CuSO4 (P21/m), sheet, 2 layers / r2SCAN+D4 (remark: not the ground state) / energy of cleavage: 0.27 J m-2
cubic Ti2Ni (Fd-3m, No. 227), germanium substitutional on nickel, 1 out of 8 / DFT-HSE06 / ΔE_sub: -0.27 eV
orthorhombic Ga3PAs2 (110) surface (C2221, No. 20), 5.3 Å thick / HISS+SOC (remark: doubtful: the cells may differ in a second way, such as a distortion that only some of them made, so their differences needn't come from the stated change) / calculated smallest direct gap: 2.175 eV
monoclinic NiCu2Sn4 (001) surface (C2/m, No. 12), 15.4 Å thick / DFT-r2SCAN / surface energy per unit area: 0.71 J m-2
orthorhombic LaRu2GeN (100) surface (Cmcm, No. 63), 7.9 Å thick / DFT-r2SCAN / ⟨d_NN⟩: 2.148 Å / film thickness (nucleus to nucleus): 6.083 Å / smallest interatomic separation: 1.801 Å
WAs (Pnma) / DFT-HSE06 / calculated E_gap: 0.00 eV
monoclinic In2GaAlTe4 (100) surface (C2, No. 5), 17.6 Å thick / WC / VBM depth below vacuum: 4.84 eV
monoclinic InAl4As3Sb2 (C2, No. 5), silicon substitutional on aluminum (next to 2 As and 2 Sb), 1 out of 12 / DFT-HSE06 / calculated largest spacing between adjacent energy levels near the Fermi level: 1.581 eV / calculated E_LUMO − E_HOMO: 0.000 eV
MgLaNi2Si2 (P-3m1), (11-20) surface, 4.1 Å film / DFT-PBEsol / calculated E_gap: 0.00 eV
orthorhombic YSc3BiTe3 (Amm2, No. 38) / DFT-PBEsol / bulk modulus B_0: 68 GPa
monoclinic Ba2InSnAs (P21/m, No. 11) / DFT-HSE06 / calculated E_gap: 0.38 eV
rhombohedral Mg2Pb3S4Se (11-20) surface (R-3m, No. 166), 4.0 Å thick / DFT-r2SCAN / VBM depth below vacuum: 5.51 eV